Simulation summary

DFT-PBEsol predicts that Ge2S3Sr (P-3m1) has an E_f of -0.85 eV per atom.
DFT (LDA) gives OSr3Te2 (P-3m1) (remark: doubtful: it includes the strain energy of another functional's geometry) an E_f of -1.95 eV per atom.
DFT-PBEsol gives Al5MoTi2 (Pmmm) an E_f of -0.35 eV per atom.
DFT-PBEsol predicts that Mo5Nb3 (P4/mmm) has an E_f of -0.12 eV per atom.
SevenNet-l3i5 (machine-learned potential) predicts that InNZn2 (R-3m) has an E_f of 0.23 eV per atom.
DFT-PBEsol predicts that Cs2K2P2Zn (R-3m) has an E_f of -0.36 eV per atom.
mBEEF gives SnZr2 (I4/mmm) an E_f of -0.50 eV per atom.
rMS-RPBEl predicts that Ga3SbS3 (Cm) (remark: doubtful: it includes the strain energy of another functional's geometry) has an E_f of -0.41 eV per atom.
rev-vdW-DF2 gives YPt3P (I4mm) an E_f of -1.00 eV per atom.
DFT (LDA) gives HfO4Sn (I-4m2) (remark: doubtful: it includes the strain energy of another functional's geometry) an E_f of -2.87 eV per atom.
rVV10 gives Hf3Se8Sn (P-3m1) an E_f of -1.00 eV per atom.
DFT-r2SCAN gives Ca2Al3 (Fdd2) an E_f of -0.28 eV per atom.
SevenNet-l3i5 (machine-learned potential) gives ClF5TiZr (I4mm) (remark: not the ground state) an E_f of -3.09 eV per atom.
PET-OMAD-S (machine-learned potential) predicts that AlMoRh2 (P4/mmm) has an E_f of -0.61 eV per atom.
vdW-DF predicts that Nb2NiO6 (C2/m) (remark: doubtful: it includes the strain energy of another functional's geometry) has an E_f of -2.36 eV per atom.
r2SCAN+D3(BJ)-ATM predicts that NSc2 (I4_1/amd) has an E_f of -1.46 eV per atom.
DFT-r2SCAN gives O6SrTa2 (P4/mmm) an E_f of -3.27 eV per atom.
SevenNet-0 (machine-learned potential) predicts that Sn3PbO6 (R3) has an E_f of -1.26 eV per atom.
DFT (LDA) gives CdHgMgS3 (Cm) an E_f of -0.81 eV per atom.
DFT-r2SCAN gives As2CdCu2Sr (P-3m1) an E_f of -0.50 eV per atom.
DFT (LDA) predicts that O6Ta2Zn (Imm2) (remark: doubtful: it includes the strain energy of another functional's geometry) has an E_f of -2.86 eV per atom.
DFT-r2SCAN predicts that Fr2O4PdPt (Amm2) has an E_f of -0.96 eV per atom.
DFT-r2SCAN predicts that A15 PdTi3 has an E_f of -0.35 eV per atom.
DFT-r2SCAN predicts that GeSr2 (Fm-3m) has an E_f of -0.64 eV per atom.